DFT results

Formula & Symmetry & Case & Theory & Remark & Result \\
\hline
aqueous Ga-O scission with HF$_2$⁻ as the etching species (Ga(OH)F(H$_2$O)-OGa(OH)$_2$(H$_2$O) cluster for Ga$_2$O$_3$) & - & 3 extra explicit H2O, [etchant] = 1 M, incoming ligand coordinates to the metal first & PBE0-D3(BJ)/SMD//B3LYP-D4 & this method missed its lab check; includes the metal's uptake of water; the metal may hold too few waters; forms with a further bridge, which can be much lower, were left out & Gibbs energy of the reactant complex relative to the separated reactants (25 °C) -12.9 kJ/mol; Gibbs energy of the first transition state relative to the separated reactants (Ga-F forms, 25 °C) 11.5 kJ/mol; Gibbs energy of the first intermediate relative to the separated reactants (with the bond whole and a new group other than water on the metal, 25 °C) -25.3 kJ/mol; Gibbs energy of the second transition state relative to the separated reactants (Ga-F forms, 25 °C) -2.3 kJ/mol; Gibbs energy of the second intermediate relative to the separated reactants (with the bond whole and a new group other than water on the metal, 25 °C) -42.4 kJ/mol; Gibbs energy of the third transition state relative to the separated reactants (Ga-O breaks, 25 °C) -11.0 kJ/mol \\
plasma-free ALD of Ru metal on Ru(10-15) with bis(cyclopentadienyl)ruthenium(II) and O$_2$ & - & doses: 10 Pa for 2 s then 100 Pa for 10 s, with 5 s purges & a mean-field microkinetic model on r²SCAN+rVV10//rev-vdW-DF2 (worse than guessing on published processes) & this model missed its lab check; every site acts as a step edge in the model; the precursor already loosens a ligand as it lands; the model has no sink for the precursor's carbon, so any that stays limits growth; no sign that the precursor is stable; saturation is unsure, as dense layers rebuild the surface; the window has gaps & highest temperature of the ALD window (scanned from 50 to 400 °C) 400 °C \\
alpha-quartz SiO2 & P3221 & Sc on Si's site, in its lowest form at each charge & DD-r²SCAN & the supercell may bias an open shell's anisotropy; not checked against measurements & slope of the formation energy with tensile biaxial strain in the (001) plane (charge 0) -101 meV/%; slope of the formation energy with tensile strain under uniaxial stress along [100] (charge 0, minimum over orientations) -74 meV/%; slope of the formation energy with tensile strain under uniaxial stress along [100] (charge 0, maximum over orientations) 20 meV/% \\
am-InGaZnO$_4$ & - & O atom (bonded to 2 In and 2 Zn; 3.32 Å from the defect) at an O vacancy (charge 0; the missing O was bonded to 2 In and 1 Zn; nearest metals Zn at 1.7 Å, In at 1.8 Å, In at 2.2 Å, Zn at 2.7 Å and Zn at 3.1 Å) & DFT (r2SCAN) & such values missed their lab check; a learned potential made the glass; the sign means little, as η is near 1 & quadrupole coupling C_Q of ¹⁷O 2.84 MHz; field-gradient asymmetry η 0.94 \\
Bi-doped 3C-SiC (F-43m) with 3.12% of the Si sites substituted (1.5×10²¹ cm⁻³) & - & non-SOC calculation, ordered array of neutral impurities, host at its undoped r2SCAN lattice constants & LAK on r²SCAN geometries & not checked against measurements & number of free electrons per dopant 1 \\
clean (0001) face of α-phase Al$_2$O$_3$ & - & band of the antisymmetric C-H stretch of CH3 bonded to Si (the lower in wavenumber of 2 such; 2 modes per cell) at the reacting site after the step SiMe3(NMe2) → SiMe3* + NMe2*, lateral cell size 1.4 nm² & rev-vdW-DF2 & such values missed their lab check in r2SCAN+rVV10; the product may have lower forms & harmonic wavenumber (intensity-weighted mean) 3002 cm-1 \\
isolated neutral Sc–Ga diatomic system & - & lowest electronic state found, head-on collision, vs. center-of-mass energy & scalar-relativistic LDA & not checked against measurements & distance of closest approach (at 1 eV) 1.874 Å; distance of closest approach (at 3 eV) 1.739 Å; distance of closest approach (at 10 eV) 1.503 Å; distance of closest approach (at 30 eV) 1.258 Å; distance of closest approach (at 100 eV) 0.985 Å; distance of closest approach (at 300 eV) 0.736 Å \\
(111) surface of TiN with a full oxygen overlayer where the next nitrogen layer would lie and hydrogen on every third oxygen atom & - & C atom (in C7H18NSi, which has no bond to the surface; bonded to 2 H and 2 C; one of 2 alike) of reacted trimethyl(pyrrolidino)silane (turned into C7H18NSi (with H from the slab, with no bond to the surface)), surface coverage 1.08 nm⁻² & RPBE ΔSCF on r²SCAN+rVV10 geometries & not checked against measurements; an idealized termination; other products may be lower; the hole is probably overscreened in this small cell; a charge-transfer final state, so the main line may lie higher & core-level C 1s binding-energy shift (relative to C bonded to 2 H and 2 C in gaseous SiMe3(NC4H8), after adding the adsorbate-free surface's work function) -0.56 eV \\
tetragonal PdO & P42/mmc & - & PBEsol + Boltzmann transport with electron-phonon scattering & the same calculation in r2SCAN missed its lab check on Hall coefficients for a constant mean free path; it has a gap, or nearly one, in some functional, so may be no metal & ordinary weak-field Hall coefficient at 295 K (negative if electron-like) (field along a) -3.91 ×10⁻¹⁰ m³/C; ordinary weak-field Hall coefficient at 295 K (negative if electron-like) (field along c) 40.6 ×10⁻¹⁰ m³/C; ordinary weak-field Hall coefficient at 295 K (negative if electron-like) (averaged over directions) 10.9 ×10⁻¹⁰ m³/C; phonon-limited Hall mobility at 295 K (from the means over directions) 49 cm²/(V s) \\
AlN(0001), with three F for every four top Al atoms & - & etch step *AlF2 + HCl(g) → *AlF2-Cl + H (on 1 N) (HCl splitting its H-Cl bond), 1.00 nm² cell & r²SCAN+rVV10 & not checked against measurements; other bonds change too; the polar slab has an unscreened field; the product isn't quite the equation's & reaction energy (from the separated reactants to the product) -0.81 eV \\
aqueous-phase [Cu(C$_2$H$_3$O$_2$)(OH)]− & - & linear, singlet, ligand bound by 1 carboxyl O; ligand, in any protonation state: acetate & B3LYP-D4/C-PCM with no outer waters & - & highest harmonic wavenumber 3799 cm-1 \\
gas-phase reaction GaMe2(NC4H8) → GaMe2 + NC4H8 & - & NC4H8: pyrrolidino & a collision-limit estimate on PBE0-D3(BJ) & not checked against measurements & log10 of an upper bound on the high-pressure rate constant in s⁻¹ (200 °C) -15.2; log10 of an upper bound on the high-pressure rate constant in s⁻¹ (300 °C) -9.2; log10 of an upper bound on the high-pressure rate constant in s⁻¹ (400 °C) -4.9 \\
rutile TiO$_2$ supercell (8 formula units) with 1 Zr substituting for Ti & - & monoclinic Cm structure, (110) film constrained to the MoO$_2$ lattice, directions refer to the ideal rutile cell, taking a ≤ b & PBEsol on r²SCAN+rVV10 geometries & not checked against measurements; for one orientation of the dopants & mean Born effective charge of Ti along a 5.37 e; mean Born effective charge of Ti along b 5.37 e; mean Born effective charge of Ti along c 7.15 e; mean Born effective charge of Zr along a 5.59 e; mean Born effective charge of Zr along b 5.59 e; mean Born effective charge of Zr along c 7.30 e \\
gas-phase ion-pair formation e⁻ + nBu → CH3CH2CH2CH⁺ (rearranged) + H⁻ + e⁻ & - & parent molecule: butyl radical & CCSD(T)//ωB97X-D3(BJ) & not checked against measurements & thermochemical threshold energy at 0 K 10.22 eV \\
4H-SiC & - & Au$_\text{i}$, spin state with total moment 1 μB for defect charge +2 and 0 μB for defect charge +1, metastable form of the defect at charge +1 & DFT (r2SCAN) & such energies were too low in their lab check & vertical emission energy if radiative (electron capture at charge +2) 2.11 eV; vertical photoionization energy (hole release from charge +2) 0.49 eV \\
amorphous hydrogenated silicon carbonitride (a-SiCN:H) containing 39 at.% hydrogen (Si$_{36}$N$_{22}$C$_{28}$H$_{54}$ model) & - & reaction Si-N + HCl → Si-Cl + H-N of one molecule with one Si-N bond, 3 typical bonds, averaged & rev-vdW-DF2 on r²SCAN+rVV10 geometries & the same calculation in r2SCAN+rVV10 missed its lab check on reaction energies; the glass is a bond-switching model; many such bonds gave no path & reaction energy (from the free gas and the empty glass, negative if favourable) -0.46 eV \\
gas-phase bond cleavage in InCl$_2$(AsH$_3$)⁻ yielding InCl(AsH$_3$) + Cl⁻ & - & - & ωB97M-V//ωB97X-D3(BJ) & not checked against measurements & dissociation energy at 0 K 1.64 eV \\
Cl-terminated Si(111) (one Cl per top Si atom) with 6.9 Cl per nm² additionally adsorbed & - & lateral cell area of 1.15 nm² & r²SCAN+rVV10 & a rebuilt layer, which a real surface needn't reach; from a provisional projection & mean Cl-Si ICOHP (added Cl bonded to 1 Si) -7.11 eV; mean Cl-Si bond order ICOBI (added Cl bonded to 1 Si) 0.87 \\
isolated neutral Cs–Lu diatomic system & - & spin-polarized (unrestricted), lowest state found & scalar-relativistic ωB97M-V & unlike r2SCAN's & net number of unpaired spins (0.45 Å apart) 2; net number of unpaired spins (0.5 Å apart) 2; net number of unpaired spins (1.4 Å apart) 2; net number of unpaired spins (1.5 Å apart) 2; net number of unpaired spins (1.6 Å apart) 2 \\
NH$_2$NH* → NHNH* + H* on Mo(110) & - & - & harmonic transition-state theory on rev-vdW-DF2 & this method missed its lab check on barriers & log10 of the forward rate constant in s⁻¹ (200 °C) 5.1; log10 of the forward rate constant in s⁻¹ (300 °C) 6.6; log10 of the forward rate constant in s⁻¹ (400 °C) 7.6; log10 of the backward rate constant in s⁻¹ (300 °C, per site at unit coverages) -2.0 \\
fluorine incorporated in place of oxygen in an amorphous oxide of In, Ga and Zn in the atomic ratio 2:1:3 & - & charge -1, as a fluoride ion, with two electrons trapped near it, with F bonded to Zn at 1.93 Å, Zn at 2.05 Å, In at 2.27 Å & DFT (r2SCAN) & a learned potential made the glass; in a larger cell the conduction band may take its electrons & highest harmonic wavenumber of the defect's atoms, with the host held 452 cm-1; Bader charge of that F -0.79 e \\
w-ZnO:Mg with Mg at 8.33% of cation sites & - & unstressed, disorder represented by a single Zn$_{44}$Mg$_4$O$_{48}$ quasirandom cell & DFT (LDA) & not checked against measurements & lattice constant a 3.191 Å; lattice constant c 5.147 Å \\
isolated neutral Ag–I diatomic system & - & lowest-lying state found, rV(r)/(Z_1Z_2) in atomic units & scalar-relativistic r²SCAN & not checked against measurements & screening function (0.35 Å apart) 0.0900; screening function (0.4 Å apart) 0.0715; screening function (0.45 Å apart) 0.0583; screening function (0.5 Å apart) 0.0482; screening function (0.6 Å apart) 0.0328; screening function (0.7 Å apart) 0.0222 \\
β-Si3N4(0001) with 6.0 NH2 and 6.0 NH per nm² & - & reaction N-H* + N-Si(SiCl3)Cl2* → (N)2Si(SiCl3)Cl* + HCl (later ligand exchange; following N-H* + Si2Cl6 → N-Si(SiCl3)Cl2* + HCl; the grafted Si is bonded to one NH of the surface; SiCl3 = trichlorosilyl), 1.50 nm² cell & transition-state theory on ωB97M-V//r²SCAN+rVV10 with a CCSD(T) cluster correction & r2SCAN+rVV10 missed its lab check on barriers; may be largely strain; the products lie above the transition state; the saddle may be that of another motion & log10 of the rate constant of crossing the barrier in s⁻¹ (100 °C) -5.0; log10 of the rate constant of crossing the barrier in s⁻¹ (200 °C) -0.9; log10 of the rate constant of crossing the barrier in s⁻¹ (300 °C) 1.7; log10 of the rate constant of crossing the barrier in s⁻¹ (400 °C) 3.6 \\